Simulation summary

When orthorhombic RuSb [Pnma] is calculated with r²SCAN, the magnetic moment is 0.0 μB per atom.
When trigonal NbNi2Ti [P3m1] is calculated with r²SCAN (remark: the magnetic order is undecided), the largest atomic moment is 0.62 μB, the magnetisation is 0.33 T, the size of the spin polarisation at Fermi level is 1 % and the lead of parallel spins over the best other order is 0.0 meV per magnetic atom.